| Compound | Space group | Case | Functional | Result |
|---|---|---|---|---|
| LiSiB | F-43m | temperature: 300, carriers: electrons, doping: 19 | AMSET in r2SCAN | AMSET electron drift mobility at T = 300 K 1287 cm²/Vs; AMSET-predicted Seebeck coefficient α at 300 K for 10¹⁹ cm⁻³ electron doping -255 uV/K; AMSET-calculated power factor (PF) at 300 K, maximised over electron concentration 45.4 μW/(cm K²) |
| MoAl (001) | P4/nmm | - | r2SCAN | surface energy 1.23 J m-2 |
| Cu₈Mg₁₆In₇MoSe₃₂ | P1 | - | r2SCAN+rVV10 | modulus of rigidity 16 GPa; E-modulus 44 GPa |
| MnZn₁₅ | P-6m2 | - | r2SCAN | V/N 14.1 A^3/atom |